Simulation summary

orthorhombic ZrTa₃B₄ (space group Pmm2), (001) surface
functional: r²SCAN
adsorption energy of whole H2O in r2SCAN: -1.14 eV

A15 Nb₃Sn (space group Pm3̄n), (100) surface
functional: r²SCAN
adsorption energy of whole H2O in r2SCAN: -0.85 eV

orthorhombic ThGe₂ (space group Cmmm), (130) surface
functional: r²SCAN
adsorption energy of whole H2O in r2SCAN: -0.98 eV

hexagonal Hf₆FePb₂ (space group P6̄2m), (101̄0) surface
functional: r²SCAN
adsorption energy of whole H2O in r2SCAN: -0.85 eV

orthorhombic TaFeB₃ (space group Cmcm), (131) surface
functional: r²SCAN
adsorption energy of whole H2O in r2SCAN: -0.87 eV

tetragonal HfPd₅Si (space group P4/mmm), (001) surface
functional: r²SCAN
adsorption energy of whole H2O in r2SCAN: -0.28 eV

tetragonal Hf₂Ni₂Pd (space group P4/mbm), (001) surface
functional: r²SCAN
adsorption energy of whole H2O in r2SCAN: -0.97 eV

BaGaGe (space group P63/mmc), (10-14) surface
functional: r²SCAN
adsorption energy of whole H2O in r2SCAN: -0.79 eV